{"formula": "gas-phase abstraction Ru(MeCp)2 + NH2 → Ru(cyclo[C(CH2)CHCHCHCH])(MeCp) + NH3", "xc": "ωB97X-D3(BJ)", "reaction entropy at 298 K and 1 bar [J/(mol K)]": 6.2, "zero-point contribution to the reaction enthalpy [kJ/mol]": 3.4}
{"formula": "near-interface oxygen vacancy in the Al2O3/In-terminated InAs(001) stack", "case": "1.8 Å into the amorphous Al2O3 from interface 2, the lower cation-terminated (001) face of InAs against Al2O3, at a site bonded to 3 Al", "xc": "HSE06", "remark": "one site in one model; one charge is only metastable; the defect moves or rebonds away from this site; not converged with the cell's size; a lower structure may be missing; this method missed its lab check", "transition level above valence band of InAs (+2/0) [eV]": 2.59, "transition level below conduction band of InAs (+2/0) [eV]": -2.34, "transition level above valence band of amorphous Al2O3 (+2/0) [eV]": 4.50, "transition level below conduction band of amorphous Al2O3 (+2/0) [eV]": 0.94}
{"formula": "exchange reaction Ti(CH3)Cl3(g) + BCl3(g) → TiCl4(g) + BCl2CH3(g)", "xc": "CCSD(T)//ωB97X-D3(BJ)", "remark": "not checked against measurements", "reaction enthalpy at 298 K [kJ/mol]": -96.8}
{"formula": "partially Cl-substituted H–Si(111), one H per top Si atom before 7.8 H→Cl exchanges per nm²", "case": "one impact of a neutral 50 eV Ar atom, 0° incidence, line of flight 1.72 Å from Cl located 2.1 Å above the top and 1.72 Å from Si located at the top, surface temperature 0 K, at the frame of greatest force on the projectile", "xc": "r²SCAN+rVV10 on r²SCAN geometries", "remark": "not checked against measurements; one trajectory, not a mean", "potential energy (relative to the slab at rest and the projectile far away) [eV]": 26.44}
{"formula": "amorphous In-Ga-Zn oxide (In:Ga:Zn = 1:4:1)", "case": "O atom (bonded to 1 In, 1 Ga and 2 Zn at 1.96 to 2.17 Å), defect-free, quenched sample 7", "xc": "r²SCAN with semicore states", "remark": "such values missed their lab check; a learned potential made the glass", "quadrupole coupling C_Q of ¹⁷O [MHz]": 2.23}
{"formula": "a-Al2O3 on a-In3GaZn2O8", "case": "In atom (bonded to 4 O at 1.98 to 2.20 Å; 3.3 Å from the defect's centre; 6.7 Å into the amorphous In3GaZn2O8 from the other interface) at an O vacancy (charge 0; 6.8 Å into the amorphous In3GaZn2O8 from the interface) in a stack", "xc": "HSE06 ΔSCF", "remark": "atoms' shifts narrowly missed their lab check; one small model of the interface; includes a wider rearrangement of the stack; atoms move off their sites", "core-level In 3d binding-energy shift (relative to the same atom without the defect) [eV]": 0.00}
{"formula": "Ga-Zn-O in the amorphous phase (Ga:Zn at. ratio 1:1)", "case": "Ga atom (bonded to 4 O; to 5 O without the defect; 2.63 Å from the defect) at an O vacancy (charge +2; the missing O was bonded to 2 Ga and 1 Zn; nearest metals Zn at 1.6 Å, Ga at 2.2 Å, Ga at 2.6 Å, Zn at 3.2 Å and Ga at 3.3 Å)", "xc": "HSE06 on r²SCAN geometries", "remark": "such values missed their lab check; a learned potential made the glass; includes a lasting rearrangement of the glass", "quadrupole coupling C_Q of ⁷¹Ga [MHz]": 15.9}
{"formula": "Ta_Sn-doped Zn2SnO4 (P4122) at 6.25% Sn-site occupancy, 7.7×10²⁰ cm⁻³", "case": "neutral dopants arranged periodically, fixed undoped r2SCAN cell, without spin-orbit interaction", "xc": "TASK on r²SCAN geometries", "remark": "the same calculation in HSE06 missed its lab check", "rise of the absorption edge (undoped host with as many electrons in rigid bands) [eV]": 0.881, "optical effective mass (undoped host with as many electrons in rigid bands) [m_e]": 0.416, "unscreened plasma energy (undoped host with as many electrons in rigid bands) [eV]": 1.60}
{"formula": "alpha-Al2O3", "sg": "R-3c", "case": "C on O's site next to interstitial Cu, charge +1, spin 1, about C1 symmetry, nucleus: Cu with 1 C at 1.89 Å, 5 O at 1.98 to 2.11 Å and 2 Al at 2.21 to 2.27 Å, part of the defect, 1.89 Å from the atom with the most spin", "xc": "PBEsol on HSE06 geometries", "remark": "transition-metal guests' couplings missed their lab check; much of the isotropic part may be the PAW potential's error; the orbital term is left out, and may be large", "isotropic ⁶³Cu hyperfine coupling a [MHz]": 187}
{"formula": "ordered Hf0.5Zr0.5O2", "sg": "#7", "case": "H_i–La_Zr, polar orthorhombic phase, alternating Hf/Zr (001) layers, charge state -2", "xc": "r2SCAN", "remark": "such values missed their lab check, which had only other elements", "initial-state Zr 3d binding-energy shift from the perfect crystal (one atom 2.6 Å from the defect's centre) [eV]": -0.23}
{"formula": "wurtzite GaN", "sg": "P63mc", "case": "Os on Ga's site, in its lowest form at each charge", "xc": "HSE06", "remark": "not checked against measurements", "lowest principal value of the elastic dipole (positive if it expands the crystal) (charge +2, Fermi level at the valence band top) [eV]": 1.4, "middle principal value of the elastic dipole (positive if it expands the crystal) (charge +2, Fermi level at the valence band top) [eV]": 8.5, "highest principal value of the elastic dipole (positive if it expands the crystal) (charge +2, Fermi level at the valence band top) [eV]": 9.3}
{"formula": "Ge(110):F (1 F per top Ge)", "case": "etch step (*Ge)(*GeF)GeF2 + HF(g) → (*GeF)GeF3 + *GeH (HF breaking the Ge-Ge back bond; once the site has reacted with 1 F2), computational cell spanning 1.36 nm² in the surface plane", "xc": "r²SCAN+rVV10", "zero-point correction to the activation barrier (from the adsorbed state) [eV]": -0.10, "zero-point correction to the transition-state energy (relative to the separated reactants) [eV]": -0.03, "zero-point correction to the adsorption energy before reaction [eV]": 0.07, "zero-point correction to the reaction energy (from the separated reactants to the product) [eV]": 0.01}
{"formula": "surface reaction Hf(NH3)Cl3(ads) → Hf(HCl)(NH2)Cl2(ads) on HfN(100) with Hf/N termination", "xc": "rev-vdW-DF2", "remark": "this method missed its lab check", "activation barrier from the adsorbed reactant [eV]": 1.67}
{"formula": "quartz (silica)", "sg": "#154", "case": "Hf_Si–Ge_Si, charge -1, spin 1/2, about C1 symmetry, nucleus: Si with 4 O at 1.59 to 1.63 Å, 3.08 Å from the atom with the most spin", "xc": "HSE06", "remark": "a lower, rearranged state exists; the isotropic part lacks core polarization", "isotropic ²⁹Si hyperfine coupling a [MHz]": -10.1, "axial ²⁹Si hyperfine coupling b (A∥ = a + 2b) [MHz]": -0.80}
{"formula": "aqueous [V(H3SiO4)(H2O)5]²⁺", "case": "octahedral, triplet, ligand bound by 1 O, protonated at O ×3; ligand, in any protonation state: silicate", "xc": "ωB97M-V/SMD//B3LYP-D4 with no outer waters", "HOMO energy [eV]": -10.120, "LUMO energy (may be a diffuse state) [eV]": -0.623, "continuum solvation energy [kJ/mol]": -903.8, "dipole moment (about the center of mass) [D]": 15.19}
{"formula": "single Cd atom on freestanding GaSe monolayer with one Se vacancy in the top Se layer", "xc": "RPBE on r²SCAN+rVV10 geometries", "remark": "the same calculation in r2SCAN+rVV10 missed its lab check", "energy relative to the free atom (at the transition state for passing through) [eV]": 1.73, "energy relative to an adatom on the pristine sheet (at the transition state for passing through) [eV]": 1.58}